First-principles data

Compound	Space group	Case	observed	Method	Remark	Result
LaCuZn2Ge	Imm2	-	-	SOGGA	-	density of states within about 0.4 eV of the Fermi level 0.378 states/eV per atom
CoFeNi2	P4/mmm	-	Fe0.25Co0.25Ni0.5 (alloy, Fm-3m): magnetic anisotropy constant 0.0004 MJ/m³ (293 K, K1; composition in %)	DFT (PBEsol)	-	density of states within about 0.4 eV of the Fermi level 0.851 states/eV per atom; spin polarisation near the Fermi level -45.75 %; largest spin moment on one atom 2.691 μB; magnetocrystalline anisotropy (positive for an easy axis) 0.018 meV/atom; magnetocrystalline anisotropy per volume (positive for an easy axis) 0.272 MJ/m³; orbital moment of the most magnetic element 0.051 μB
Ga3Pd2	P-3m1	-	-	r2SCAN meta-GGA	-	density of states within about 0.4 eV of the Fermi level 0.256 states/eV per atom
Co2Mn2PbSnZr2	P-4m2	(1,1) superlattice	-	DFT (PBEsol)	not the ground state	density of states within about 0.4 eV of the Fermi level 1.224 states/eV per atom; spin polarisation near the Fermi level -45.23 %; largest spin moment on one atom 2.567 μB
lutetium monoselenide (LuSe)	P6_3/mmc	-	-	DFT-LDA	-	density of states within about 0.4 eV of the Fermi level 0.367 states/eV per atom
1T-niobium(IV) telluride	-	-	-	DFT-LDA	-	density of states within about 0.4 eV of the Fermi level 0.621 states/eV per atom
Ni2Sn3	P-3m1	-	-	SG4	doubtful: it relaxed to a cell whose proportions differ from the given one's by over 8%	density of states within about 0.4 eV of the Fermi level 0.550 states/eV per atom
AlGaNi3Ta	Pmmm	(2,2) superlattice	-	DFT (PBEsol)	-	density of states within about 0.4 eV of the Fermi level 0.667 states/eV per atom
ordered In0.5Al0.5Sb	P6_3mc	-	-	DFT (PBEsol)	-	density of states within about 0.4 eV of the Fermi level 0.416 states/eV per atom
Ni6SbSn	Fm-3m	(1,1) superlattice	-	DFT-LDA	-	density of states within about 0.4 eV of the Fermi level 0.634 states/eV per atom
Sn4S2Se5Te	P3m1	-	-	DFT-LDA	-	density of states within about 0.4 eV of the Fermi level 0.163 states/eV per atom
GaIr	Pnma	-	-	r2SCAN meta-GGA	-	density of states within about 0.4 eV of the Fermi level 0.490 states/eV per atom
Ca2LuGeN	P4/mmm	-	-	LAK	-	density of states within about 0.4 eV of the Fermi level 0.057 states/eV per atom
AsCo2PTi	P-3m1	(2,2) superlattice	-	DFT (PBEsol)	doubtful: the average over energy may be far from the value at the Fermi level itself, and can even change the other way	density of states within about 0.4 eV of the Fermi level 0.789 states/eV per atom
SnAu	P6/mmm	4 + 4 superlattice	-	r2SCAN-L	-	density of states within about 0.4 eV of the Fermi level 0.385 states/eV per atom
U2SbAsSe2	P-4m2	1 + 1 superlattice	-	r2SCAN meta-GGA	-	density of states within about 0.4 eV of the Fermi level 0.822 states/eV per atom; spin polarisation near the Fermi level 80.52 %; largest spin moment on one atom 2.521 μB
CoGe2PdPt6Si2	Pm	(1,1) superlattice	-	MS-PBEl	-	density of states within about 0.4 eV of the Fermi level 0.316 states/eV per atom
Ti6NbMoCu4	Pmmm	1 + 1 superlattice	-	DFT (PBEsol)	-	density of states within about 0.4 eV of the Fermi level 1.187 states/eV per atom
BNNb4P2	P-6m2	(2,2) superlattice	-	rSCAN	-	density of states within about 0.4 eV of the Fermi level 0.370 states/eV per atom
Cu3Ti	Pmmn	-	-	HISS	-	density of states within about 0.4 eV of the Fermi level 0.447 states/eV per atom
FeMoTi3V3	R-3	(2,2) superlattice	-	DFT (PBEsol)	-	density of states within about 0.4 eV of the Fermi level 1.291 states/eV per atom
Co3PtSi4Zr2	P-4m2	-	-	SCAN	-	density of states within about 0.4 eV of the Fermi level 0.433 states/eV per atom
CoLaNi	Imma	-	-	DFT (PBEsol)	-	density of states within about 0.4 eV of the Fermi level 0.914 states/eV per atom; spin polarisation near the Fermi level -15.53 %; largest spin moment on one atom 0.367 μB
MnZnZr2	P4/mmm	-	-	DFT (PBEsol)	-	density of states within about 0.4 eV of the Fermi level 0.777 states/eV per atom
ordered Hf0.5Zr0.5CuSn0.5Si0.5P	Pmm2	(1,1) superlattice	-	DFT-LDA	-	density of states within about 0.4 eV of the Fermi level 0.195 states/eV per atom
Hf3Zr3GeBi2	P-6	1 + 1 superlattice	-	TPSS	-	density of states within about 0.4 eV of the Fermi level 0.775 states/eV per atom
Cr2Nb5V5	Pmma	(2,2) superlattice	-	r2SCAN meta-GGA	-	density of states within about 0.4 eV of the Fermi level 1.162 states/eV per atom
TiIrRh	P2/m	1 + 1 superlattice	-	r2SCAN meta-GGA	-	density of states within about 0.4 eV of the Fermi level 0.640 states/eV per atom
Co2Cu3Pd3	Pmmn	(2,2) superlattice	-	HISS	-	density of states within about 0.4 eV of the Fermi level 0.270 states/eV per atom; spin polarisation near the Fermi level -15.62 %; largest spin moment on one atom 2.635 μB
As2BiLa2Pd2Rh2Sb	P4mm	(1,1) superlattice	-	DFT (PBEsol)	-	density of states within about 0.4 eV of the Fermi level 0.444 states/eV per atom
ordered CaMg0.75Cd0.25	Im-3m	-	-	mBEEF	-	density of states within about 0.4 eV of the Fermi level 0.764 states/eV per atom
MoNbNi6	P-3m1	(2,2) superlattice	-	r2SCAN+rVV10	-	density of states within about 0.4 eV of the Fermi level 0.754 states/eV per atom